Simulation summary

tetragonal O5 Ta1 V1 [P4/n, #85]
functional: r2SCAN meta-GGA
shear modulus μ: 56 GPa
elastic modulus: 125 GPa

orthorhombic B4 Hf1 V1 [Pbam, #55]
functional: r2SCAN meta-GGA
shear modulus μ: 195 GPa
elastic modulus: 468 GPa

triclinic Ca1 La3 Mn2 Nb1 O12 Ti1 [P1, #1]
functional: r²SCAN+U
shear modulus μ: 68 GPa
elastic modulus: 178 GPa

monoclinic As1 Sb1 [P2/m, #10]
functional: r2SCAN meta-GGA
shear modulus μ: 17 GPa
elastic modulus: 44 GPa

trigonal C1 O1 Te1 Th2 [P3m1, #156]
functional: r²SCAN+rVV10
shear modulus μ: 56 GPa
elastic modulus: 143 GPa

SnGe7P16 [Pm]
functional: r2SCAN meta-GGA
shear modulus μ: 16 GPa
elastic modulus: 39 GPa

CsCl-type RbF
functional: r2SCAN meta-GGA
shear modulus μ: 18 GPa
elastic modulus: 46 GPa
experimental value: RbF (NaCl structure, Fm-3m): shear modulus 12.84 GPa (polycrystal, 298 K, Voigt-Reuss-Hill average of single-crystal constants, from single-crystal elastic constants), Young's modulus 33.35 GPa (polycrystal, 298 K, Voigt-Reuss-Hill average of single-crystal constants, from single-crystal elastic constants)

orthorhombic Be1 Hg1 Te2 [Pna21, #33]
functional: r²SCAN+rVV10
shear modulus μ: 24 GPa
elastic modulus: 63 GPa

triclinic As1 Ca1 K8 O24 Re1 Sr1 W4 [P1, #1]
functional: r2SCAN meta-GGA
shear modulus μ: 13 GPa
elastic modulus: 33 GPa

tetragonal Al1 Ge1 Mn2 [P4/mmm, #123]
functional: r2SCAN meta-GGA
shear modulus μ: 70 GPa
elastic modulus: 171 GPa

orthorhombic Cu1 O3 Sm1 [Pnma, #62]
functional: r²SCAN+U
shear modulus μ: 61 GPa
elastic modulus: 159 GPa

triclinic Cu1 O3 Si1 [P-1, #2]
functional: r²SCAN+U
shear modulus μ: 47 GPa
elastic modulus: 122 GPa

trigonal Fe8 Nb3 Sc1 [P-3m1, #164]
functional: r2SCAN meta-GGA
shear modulus μ: 88 GPa
elastic modulus: 221 GPa

orthorhombic Co4 La3 Ni11 [Cmmm, #65]
functional: r2SCAN meta-GGA
shear modulus μ: 51 GPa
elastic modulus: 135 GPa

cubic Cd1 Lu2 Ru1 [Pm-3m, #221]
functional: r2SCAN meta-GGA
shear modulus μ: 40 GPa
elastic modulus: 106 GPa

triclinic BaC3P3O9NH10 [P-1, #2]
functional: r2SCAN meta-GGA
shear modulus μ: 17 GPa
elastic modulus: 43 GPa

rhombohedral As2 Ba3 Mn2 Te2 [R-3m, #166]
functional: r²SCAN+rVV10
shear modulus μ: 26 GPa
elastic modulus: 65 GPa

NH4CuF3 [Fdd2]
functional: r²SCAN+U
shear modulus μ: 19 GPa
elastic modulus: 51 GPa

cubic Mg1 N8 Sc6 V1 [Fm-3m, #225]
functional: r2SCAN meta-GGA
shear modulus μ: 166 GPa
elastic modulus: 394 GPa

rhombohedral Hg7 Mg1 Te8 [R3m, #160]
functional: r²SCAN+rVV10
shear modulus μ: 13 GPa
elastic modulus: 36 GPa

Zr2WMn2Fe [Cmcm]
functional: r2SCAN meta-GGA
shear modulus μ: 74 GPa
elastic modulus: 186 GPa

hexagonal Ni2 Pt3 Th1 [P6/mmm, #191]
functional: r2SCAN meta-GGA
shear modulus μ: 87 GPa
elastic modulus: 229 GPa

orthorhombic Ca1 O4 Ti2 [Pmmn, #59]
functional: r²SCAN+U
shear modulus μ: 65 GPa
elastic modulus: 165 GPa

orthorhombic Cu1 Fe2 O4 [Imma, #74]
functional: r²SCAN+U
shear modulus μ: 64 GPa
elastic modulus: 170 GPa
experimental value: Cu1 Fe2 O4 (phase not stated): Young's modulus 150 GPa (298 K, approximate)